{"formula": "Zr2Nb", "sg": "P4/nmm", "xc": "HSE06", "remark": "doubtful: it includes the strain energy of another functional's geometry", "ΔE_f [eV atom⁻¹]": 0.09}
{"formula": "Y2TiMnGa2B", "sg": "Cm", "xc": "TASK", "net magnetic moment μ [μB/atom]": 0.42}
{"formula": "La6In2Sb", "sg": "P-62m", "xc": "HSE06", "calculated bandgap energy [eV]": 0.00}
{"formula": "In5AlAs3PSb2", "sg": "Pm", "xc": "PET-OMAD-S (machine-learned potential)", "ΔE_f [eV atom⁻¹]": -0.16}
{"formula": "TiP2S6", "sg": "R3", "case": "sheet, 1 layer", "xc": "EV93", "hole effective mass (harmonic mean over directions) [m_e]": 1.113}
{"formula": "scandium polonide (ScPo)", "sg": "P6_3/mmc", "case": "(11-20) face, 4.0-Å-thick slab", "xc": "r²SCAN+D3(BJ)", "E_surf [J/m2]": 0.58}
{"formula": "AuCu2", "sg": "I41/amd", "case": "(001) surface, 23.0 Å film", "xc": "HSE06", "calculated bandgap energy [eV]": 0.00}
{"formula": "IrPtSi", "sg": "F-43m", "xc": "r²SCAN+D3(BJ)-ATM", "density of states within about 0.2 eV of the Fermi energy [states/eV per atom]": 0.283, "Fermi velocity averaged over the Fermi surface [10⁵ m/s]": 10.95}
{"formula": "NiBiTe(11-20) surface", "sg": "P3m1", "case": "4.0-Å-thick slab", "xc": "r²SCAN+rVV10", "vacuum work function [eV]": 4.69}
{"formula": "NbV4Mn5(110) surface", "sg": "P4/mmm", "case": "8.1-Å-thick slab", "xc": "r²SCAN", "remark": "doubtful", "average nearest-neighbour interatomic distance [Å]": 2.504, "separation of the film's two opposite outermost atomic planes [Å]": 7.141, "closest atom–atom distance [Å]": 2.490}
{"formula": "Co8Al", "sg": "I4/mmm", "case": "(100) surface, 11.1 Å film", "xc": "HSE06", "net magnetic moment μ [μB/atom]": 1.63}
{"formula": "Pd2Au7", "sg": "P-31m", "case": "In_Au center (next to 6 Au and 6 Pd), site fraction 1/21", "xc": "GGA-PBEsol", "remark": "doubtful", "ΔE_sub [eV]": -1.11}
{"formula": "CsCl-type ScZn", "case": "V_Zn^0 center, 32-atom simulation cell, Sc-rich chemical potentials", "xc": "r²SCAN", "E_f [eV]": 0.91}
{"formula": "TlHgInBr3Cl3", "sg": "P1", "xc": "SevenNet-l3i5 (machine-learned potential)", "atomic volume [Å³/atom]": 35.4}
{"formula": "NbPt2Pd6", "sg": "C2/m", "xc": "r²SCAN", "closest atom–atom distance [Å]": 2.724}
{"formula": "CrPd2Au6(010) surface", "sg": "C2/m", "case": "4.0-Å-thick slab", "xc": "r²SCAN", "remark": "not the ground state", "net magnetic moment μ [μB/atom]": 0.51}